DFT (r2SCAN) gives an O atom (bonded to 3 Ga; 2.75 Å from the defect) at an O vacancy (charge +2; the missing O was bonded to 2 Ga and 1 Zn; nearest metals Ga at 2.3 Å, Ga at 2.5 Å, Ga at 2.6 Å, Zn at 3.1 Å and Ga at 3.4 Å) in amorphous Ga-Zn-O with Ga:Zn = 2:1 (remark: not checked against measurements; a learned potential made the glass; without the cell's charged background, about 0.2 eV higher per unit of positive charge; with the core hole its sign may differ) an O 1s BE shift (initial state only) vs. mean O BE of the defect-free film of 0.75 eV and an initial-state ΔBE(O 1s) vs. the same atom without the defect of 0.12 eV.